{"formula": "Al2SiSe", "sg": "R32, No. 155", "xc": "HSE06", "enthalpy of formation [eV atom⁻¹]": -0.22}